Calculations on the surface reaction Si3H8(ads) + F(ads) → SiH3SiH2SiH2(ads) + HF(ads) on Si-terminated HfSi(210) (lattice parameters b < c < a) with harmonic transition-state theory on RPBE//rev-vdW-DF2 (remark: an adsorbate has partly split; the barrier may be too low, as DFT didn't follow the whole path) yield a log10 k_fwd (s⁻¹ per site, unit coverages) at 200 °C of -5.0, a log10 k_fwd (s⁻¹ per site, unit coverages) at 300 °C of -1.8, a log10 k_fwd (s⁻¹ per site, unit coverages) at 400 °C of 0.4 and a log10 of the reverse rate constant in s⁻¹ at 300 °C, per site at unit coverages of 7.6.

Calculations on the reaction Rh(MeCp)(chd)* + O* → Rh(MeCp)* + cyclo[CH(O)CH2CH2CHCHCH]* on Rh(111) (chd: 1,3-cyclohexadiene) with harmonic transition-state theory on RPBE//rev-vdW-DF2 (remark: only an estimate, as no saddle converged; further bonds break past the saddle) yield a log10 k_fwd (s⁻¹ per site, unit coverages) at 200 °C of -17.5, a log10 k_fwd (s⁻¹ per site, unit coverages) at 300 °C of -12.5, a log10 k_fwd (s⁻¹ per site, unit coverages) at 400 °C of -8.9 and a log10 of the reverse rate constant in s⁻¹ at 300 °C, per site at unit coverages of -22.2.

Calculations on decomposition of SiI3N(C(CH3)(NCH(CH3)2))(CH(CH3)2)* to iPr-amd* and SiI3* on the Ni/Si termination of NiSi(010) (b < a < c axis convention) (iPr-amd: N,N'-diisopropylacetamidinate) with harmonic transition-state theory on optB88-vdW//rev-vdW-DF2 (remark: the same calculation in rev-vdW-DF2 missed its lab check on barriers; the surface itself rearranges; a lower, chelated state may have been missed; a lower path, on which other bonds change too, may exist; only an estimate, as no saddle converged; further bonds break past the saddle) yield a log10(k1/s⁻¹), forward step, T = 200 °C of 5.0, a log10(k1/s⁻¹), forward step, T = 300 °C of 6.2 and a log10(k1/s⁻¹), forward step, T = 400 °C of 7.1.

Calculations on the reaction Ru(cyclo[C(C(CH3)2)CHCHC(CH3)CHCH])* → Ru* + cyclo[C(C(CH3)2)CHCHC(CH3)CHCH]* on Ru(0001) with harmonic transition-state theory on optB88-vdW//rev-vdW-DF2 (remark: the same calculation in rev-vdW-DF2 missed its lab check on barriers; an adsorbate's ring lies on the surface, and has nearly left its metal; the barrier may be too low, as DFT didn't follow the whole path) yield a log10(k1/s⁻¹), forward step, T = 200 °C of 7.7, a log10(k1/s⁻¹), forward step, T = 300 °C of 8.4 and a log10(k1/s⁻¹), forward step, T = 400 °C of 8.9.

Calculations on the reaction Cu(CF3C(O)CC(CF3)O)(cod)* → Cu(cod)* + CF3C(O)CC(CF3)O* on Cu(111) (cod: 1,5-cyclooctadiene) with harmonic transition-state theory on optB88-vdW//rev-vdW-DF2 (remark: the same calculation in rev-vdW-DF2 missed its lab check on barriers; no saddle, as the path falls straight to the products) yield a log10(k1/s⁻¹), forward step, T = 200 °C of 12.2, a log10(k1/s⁻¹), forward step, T = 300 °C of 12.2 and a log10(k1/s⁻¹), forward step, T = 400 °C of 12.1.

With harmonic transition-state theory on r2SCAN+rVV10//rev-vdW-DF2, we obtain for the elementary step TaF5* → TaF4* + F* on the Si termination of TaSi2(10-12) at 17.7 nm⁻² Ta precoverage (cell cross-section 1.53 nm^2) (remark: the same calculation in rev-vdW-DF2 missed its lab check on clean surfaces' barriers; an adsorbed state may be short-lived; the layer has a lower arrangement that the search missed; the surface itself rearranges; a lower path, on which other bonds change too, may exist; may be too fast, as any rise to the separated fragments isn't counted) a log10(k1/s⁻¹), forward step, T = 200 °C of 7.5, a log10(k1/s⁻¹), forward step, T = 300 °C of 8.4 and a log10(k1/s⁻¹), forward step, T = 400 °C of 9.0.

Calculations on the reaction AlCpI* → Al(Cp)* + I* on Al/Co-terminated CoAl(110) with harmonic transition-state theory on optB88-vdW//rev-vdW-DF2 (remark: the same calculation in rev-vdW-DF2 missed its lab check on barriers; an adsorbate's ring lies on the surface, and has nearly left its metal; close to its periodic image, so may depend on the cell's size; an earlier saddle may be higher) yield a log10(k1/s⁻¹), forward step, T = 200 °C of 8.4, a log10(k1/s⁻¹), forward step, T = 300 °C of 9.0 and a log10(k1/s⁻¹), forward step, T = 400 °C of 9.5.

Calculations on the reaction Ir(EtCp)(cod)* → Ir(cyclo[C(CHCH3)CHCHCHCH])(cod)* + H* on Ir(211) precovered with 7.7 CO per nm² (1.82 nm² cell, cod: 1,5-cyclooctadiene) with harmonic transition-state theory on RPBE//rev-vdW-DF2 (remark: may be too fast, as any rise to the separated fragments isn't counted; the reactant is unbound in this method, so this means little) yield a log10(k1/s⁻¹), forward step, T = 200 °C of 1.8, a log10(k1/s⁻¹), forward step, T = 300 °C of 3.7 and a log10(k1/s⁻¹), forward step, T = 400 °C of 5.1.

Calculations on the reaction Ni(iPr-amd)2* → Ni(CH3CH(CH3)NC(CH3)NC(CH3)CH3)(iPr-amd)* + H* on Al/Ni-terminated NiAl(110) precovered with 4.9 C2H5 per nm² (1.64 nm² cell, iPr-amd: N,N'-diisopropylacetamidinate) with harmonic transition-state theory on rev-vdW-DF2 (remark: this method missed its lab check on clean surfaces' barriers; the barrier may be too high, as the path starts above the reactants' lowest state; may be too fast, as any rise to the separated fragments isn't counted) yield a log10(k1/s⁻¹), forward step, T = 200 °C of -3.6, a log10(k1/s⁻¹), forward step, T = 300 °C of -0.9, a log10(k1/s⁻¹), forward step, T = 400 °C of 1.1 and a log10 of the reactive uptake coefficient at 300 °C, excluding site blocking by the layer of -12.4.

Calculations on the reaction Al(CH3CH(CH2)CH3)2(N(CH3)2)* → Al(CH3CH(CH2)CH3)(N(CH3)2)* + CH3CH(CH2)CH3* on Al-terminated D023-ZrAl3(110) with harmonic transition-state theory on r2SCAN+rVV10//rev-vdW-DF2 (remark: the same calculation in rev-vdW-DF2 missed its lab check on barriers; no saddle was found on the path) yield a log10(k1/s⁻¹), forward step, T = 200 °C of 11.9, a log10(k1/s⁻¹), forward step, T = 300 °C of 12.1, a log10(k1/s⁻¹), forward step, T = 400 °C of 12.2, a log10 of the reverse rate constant in s⁻¹ at 300 °C, per site at unit coverages of 7.6 and a log10 of the reactive sticking probability at 300 °C of 0.0.

With harmonic transition-state theory on r2SCAN+rVV10//rev-vdW-DF2, we obtain for the dissociation of adsorbed Hf(NH2)I3 into adsorbed Hf(NH)I3 and H on the Hf/N-terminated HfN(100) surface (remark: the same calculation in rev-vdW-DF2 missed its lab check on barriers) a log10(k1/s⁻¹), forward step, T = 200 °C of 0.1, a log10(k1/s⁻¹), forward step, T = 300 °C of 2.4, a log10(k1/s⁻¹), forward step, T = 400 °C of 4.0 and a log10 of the reverse rate constant in s⁻¹ at 300 °C, per site at unit coverages of -3.8.

Calculations on the MoSi2(110) surface step SiIOH(a) → SiOH(a) + I(a) (tetragonal phase, Mo/Si-terminated) with harmonic transition-state theory on rev-vdW-DF2 (remark: this method missed its lab check on barriers; the saddle has no imaginary mode on a rigid slab) yield a log10(k1/s⁻¹), forward step, T = 200 °C of 12.4, a log10(k1/s⁻¹), forward step, T = 300 °C of 12.4, a log10(k1/s⁻¹), forward step, T = 400 °C of 12.4 and a log10 of the reverse rate constant in s⁻¹ at 300 °C, per site at unit coverages of 11.0.